Computed values

Formula; Case; Functional; Remark; Adsorption energy before reaction (negative if bound) [eV]; Reaction energy (from the separated reactants to the separated products) [eV]; Reaction energy (from the separated reactants to the separated products, at the best site found) [eV]; Reaction energy (from the separated reactants to the adsorbed products, before desorption) [eV]; Desorption energy of the gaseous product [eV]
Si0.5Ge0.5(100), with OH on each dimer's Si and H on its Ge, on alternate sides of the row; reaction O-H* + SiMe3(NMe2) → O-SiMe3* + HNMe2 (first ligand exchange), periodic surface cell, 1.22 nm²; rev-vdW-DF2//r2SCAN+rVV10; "not checked against measurements; one random arrangement of the alloy"; -0.81; -0.94; -0.98; -1.25; 0.30